Calculated properties

DD-PBE0 on HSE06 geometries predicts that C on P's site next to a vacancy of P in zinc-blende InP [F-43m] (charge +1, spin 1/2, about Cs symmetry, nucleus: In with 4 P at 2.55 to 2.58 Å, 4.1 Å from the atom with the most spin) (remark: this charge is never the stable one; the isotropic part lacks core polarization) has an isotropic hyperfine coupling constant a_iso for ¹¹⁵In of 40.7 MHz and an axial component of the ¹¹⁵In hyperfine tensor, (A∥ − a_iso)/2 of 3.97 MHz.
PBEsol on HSE06 geometries gives cadmium replacing indium in cubic indium oxide (charge +1, spin 1, on the In site with 6 O at a mean 2.19 Å, about C2 symmetry, nucleus: In with 6 O at 2.13 to 2.22 Å, 4.33 Å from the atom with the most spin, mean of 2 alike) (remark: a lower, rearranged state exists; the isotropic part lacks core polarization) an isotropic hyperfine coupling constant a_iso for ¹¹⁵In of -22.9 MHz and an axial component of the ¹¹⁵In hyperfine tensor, (A∥ − a_iso)/2 of 0.53 MHz.